Simulation summary

Within DFT (r2SCAN), a Ga atom (bonded to 4 O; 2.69 Å from the defect) at interstitial H (charge -1; as a hydroxyl; nearest metals Zn at 2.6 Å, Ga at 2.7 Å, In at 2.7 Å, Zn at 2.8 Å and Ga at 2.8 Å) in amorphous InGaZnO$_{4}$ (remark: not checked against measurements; a learned potential made the glass; metals trap two of the electrons, and in HSE06 such forms are almost never as stable as charge +1; without the cell's charged background, about 0.2 eV higher per unit of positive charge; with the core hole its sign may differ) is found to have a Ga 1s binding energy shift without final-state effects, relative to the Ga average in the defect-free film of 0.12 eV and an initial-state ΔBE(Ga 1s) vs. the same atom without the defect of -0.06 eV.
A Ga atom (bonded to 4 O; 3.39 Å from the defect) at interstitial H (charge -1; as H on metal; nearest metals Zn at 1.6 Å, Ga at 1.8 Å, Ga at 2.7 Å, Ga at 3.4 Å and Ga at 3.4 Å) in amorphous In-Ga-Zn oxide (In:Ga:Zn = 1:4:1) was studied in DFT (r2SCAN) (remark: not checked against measurements; a learned potential made the glass; usually not the lowest form at this charge; without the cell's charged background, about 0.2 eV higher per unit of positive charge; with the core hole its sign may differ), where its Ga 1s binding energy shift without final-state effects, relative to the Ga average in the defect-free film equals -0.05 eV and its initial-state ΔBE(Ga 1s) vs. the same atom without the defect equals -0.07 eV.
A Ga atom (bonded to 4 O; 3.94 Å from the defect) at an O vacancy (charge 0; the missing O was bonded to 1 In and 2 Ga; nearest metals In at 1.5 Å, Ga at 1.8 Å, Ga at 2.5 Å, Ga at 3.4 Å and Ga at 3.7 Å) in amorphous In-Ga oxide (In:Ga = 1:5) was studied in DFT (r2SCAN) (remark: not checked against measurements; a learned potential made the glass; with the core hole its sign may differ), where its Ga 1s binding energy shift without final-state effects, relative to the Ga average in the defect-free film equals -0.18 eV and its initial-state ΔBE(Ga 1s) vs. the same atom without the defect equals 0.06 eV.
Within DFT (r2SCAN), a Ga atom (bonded to 5 O; 3.61 Å from the defect) at interstitial H (charge -1; as H on metal; nearest metals Zn at 1.7 Å, In at 1.8 Å, Zn at 2.6 Å, Ga at 3.2 Å and Zn at 3.2 Å) in amorphous In-Ga-Zn-O (In:Ga:Zn = 1:1:4) (remark: not checked against measurements; a learned potential made the glass; usually not the lowest form at this charge; without the cell's charged background, about 0.2 eV higher per unit of positive charge; with the core hole its sign may differ) is found to have a Ga 1s binding energy shift without final-state effects, relative to the Ga average in the defect-free film of -0.12 eV and an initial-state ΔBE(Ga 1s) vs. the same atom without the defect of -0.02 eV.